Calculated properties

## L10 CoPt(110) slab, 7.6 Å thick film
PET-OMat-S (machine-learned potential) results
surface energy: 2.18 J/m2

## ordered Hf0.5Ti0.5O2 (I4_1/a)
PW91 results
remark: doubtful: the cell and its end members may not have kept one structure
mixing energy relative to HfO2 and TiO2 in the P42/nmc structure: -62.61 meV per atom

## AlGaS3(001) slab (C2/m), 13.5 Å thick film
PET-OMAD-S (machine-learned potential) results
surface energy: 0.68 J/m2

## ordered In0.4Al0.6P0.4As0.6 (R3m)
SevenNet-l3i5 (machine-learned potential) results
elastic constant C44: 27.32 GPa

## MgMnO2 (C2/m)
PBEsol+U results
max. atomic spin moment m_s: 4.596 Bohr magnetons

## ordered BeCd2Zn0.5Hg0.5Se4 (Cm)
PET-OMAD-S (machine-learned potential) results
enthalpy of formation: -0.53 eV atom⁻¹

## In2NP (P3m1), (11-20) surface, 5.7 Å film
PBE results
E_vac − E_CBM: 4.43 eV

## NiAs-type chromium monoantimonide(10-10) slab (P6_3/mmc), 13.5 Å thick film
AM05 results
E_vac − E_F: 4.60 eV